Simulation summary

NaPbMnBr₅ in C2/c, monoclinic | r²SCAN+U+rVV10 | effective mass of electrons 1.30 m0
Li2MnV(PO4)2F2 in P-1 | r²SCAN+U | 3d-projected electron count per Mn site in the occupied bands 4.8 | occupied Mn 3d band centre relative to the VBM -4.45 eV | 3d-projected electron count per V site in the occupied bands 3.0 | occupied V 3d band centre relative to the VBM -2.46 eV | 3p-projected electron count per P site in the occupied bands 1.0 | occupied P 3p band centre relative to the VBM -6.74 eV
CuNiGe₂O₆ in C2/c, monoclinic | r²SCAN+U | shortest Ge–O distance 1.73 angstrom | shortest Cu–O distance 1.92 angstrom | shortest Ni–O distance 2.04 angstrom
CrSiTe₄ in C2/m, monoclinic | r²SCAN+rVV10 | 3d-projected electron count per Cr site in the occupied bands 4.9 | DOS-weighted average of E − EF over occupied Cr 3d states -1.97 eV | 3p-projected electron count per Si site in the occupied bands 2.5 | 5s-projected electron count per Te site in the occupied bands 1.8 | DOS-weighted average of E − EF over occupied Te 5s states -10.98 eV | 5p-projected electron count per Te site in the occupied bands 4.2
W₃MoFe₈ in P3m1, trigonal | DFT-r2SCAN | G-modulus 117 GPa | elastic modulus (E) 297 GPa | transverse contraction ratio 0.27 | density ρ 11.7 g cm⁻³ | bulk modulus −V(∂P/∂V) 220 GPa | AU 0.04
La₂Mg₄CoCu in Amm2, orthorhombic | DFT-r2SCAN | V/N 23.0 Å3/atom
Ba3InAlSn2 in Imm2, 119Sn Mössbauer spectrum | DFT-r2SCAN | mean IS (vs. CaSnO₃ or SnO₂) 1.91 mm/s
LaCuO₃ in P4/mbm, tetragonal | DFT-r2SCAN | calculated lowest direct bandgap 0.93 eV